{"formula": "cubic MnAu2Zn intermetallic", "sg": "Fm-3m", "lab value": "MnAu2Zn (B2, Pm-3m): saturation moment per atom 1.15 μB", "xc": "LDA", "net magnetization [Bohr magnetons per atom]": 0.97}
{"formula": "hexagonal ScAl2 intermetallic", "sg": "P6_3/mmc", "case": "point defect Ta_Sc, 1-in-12 replacement", "xc": "LDA", "DOS within ~0.4 eV of EF [states/eV per atom]": 0.572}
{"formula": "cadmium tin diphosphide chalcopyrite", "case": "point defect Re_Cd, 1-in-10 replacement", "xc": "LAK", "remark": "doubtful: the moment doesn't fit the electron count, so bands are partly filled on this k-mesh", "total magnetization of the cell [μ_B]": 0.500, "largest local spin magnetic moment μ_spin [μ_B]": 0.219}
{"formula": "tetragonal LaNbPO(100) surface", "sg": "P4/nmm", "case": "t_film = 10.0 Å", "xc": "HSE06", "theoretical band-gap energy [eV]": 0.00}
{"formula": "monoclinic rubidium hexatitanate", "sg": "C2/m", "case": "point defect V_Ti^× (site 2 of 3), 42-atom simulation cell", "xc": "LDA", "total magnetization of the cell [μ_B]": 4, "largest local spin magnetic moment μ_spin [μ_B]": 1.441}
{"formula": "trigonal Ag2Cu3In intermetallic", "sg": "P3m1", "case": "point defect V_Cu^× (site 1 of 6), 48-atom supercell, referenced to the pure elements", "xc": "HSE06", "remark": "doubtful: it includes the strain energy of another functional's geometry", "E_form [eV]": 0.70}
{"formula": "cubic CsRbCdNiF6", "sg": "F-43m", "xc": "AM05", "remark": "not the ground state", "net magnetization [Bohr magnetons per atom]": 0.20}
{"formula": "monoclinic ordered Ga2Se1.5Te1.5(010) surface", "sg": "Cm", "case": "t_film = 6.1 Å", "xc": "PBEsol", "surface energy γ [J m-2]": 0.39}
{"formula": "tetragonal ordered Mg0.5Cd0.5Se", "sg": "P-4m2", "case": "point defect As_Se, 1-in-16 replacement", "xc": "r2SCAN", "total magnetization of the cell [μ_B]": 1, "largest local spin magnetic moment μ_spin [μ_B]": 0.360}
{"formula": "Hf3Zr6Ti3Fe2Se4", "sg": "P31m", "xc": "HSE06", "DOS within ~0.4 eV of EF [states/eV per atom]": 0.500}
{"formula": "tetragonal Sc5Ag4Zn intermetallic", "sg": "P4/mmm", "xc": "r2SCAN+D3(BJ)-ATM", "theoretical band-gap energy [eV]": 0.00}
{"formula": "tetragonal ThRuSi3 (thorium ruthenium silicide)", "sg": "I4mm", "case": "point defect V_Si^× (5-fold site), 25-atom supercell, referenced to the pure elements", "xc": "r2SCAN+SOC", "remark": "doubtful: it includes the strain energy of another functional's geometry", "E_form [eV]": 1.74}
{"formula": "orthorhombic Ag2CuAl4 intermetallic", "sg": "Imm2", "xc": "PBEsol", "bulk modulus K [GPa]": 104}
{"formula": "CoMoP2", "sg": "P63/mmc", "xc": "PBEsol", "volume [Å³ per atom]": 12.8}
{"formula": "cubic Zr3AuN (zirconium gold nitride)", "sg": "Pm-3m", "xc": "vdW-DF-C09", "DOS within ~0.4 eV of EF [states/eV per atom]": 0.692}
{"formula": "hexagonal Nb3Se4 (niobium selenide)", "sg": "P6_3/m", "case": "point defect Br_Se (6-fold site), 1-in-24 replacement", "xc": "PBEsol", "DOS within ~0.4 eV of EF [states/eV per atom]": 0.392}